DFT results

| Compound | Theory | Work of separation (WoS) [J m⁻²] | Shortest interatomic distance across the interface [Å] | Interfacial dipole energy [eV] |
|---|---|---|---|---|
| Pm-3m RbGeI3(110) on F-43m BAs(110) | r²SCAN+rVV10 | 0.451 | 2.35 | -0.132 |
| F-43m BN (100)/Pmc2<sub>1</sub> ScAlN<sub>2</sub> (010) [wurtzite (10-10)] stack | r²SCAN+rVV10 | 3.36 | 1.46 | 2.86 |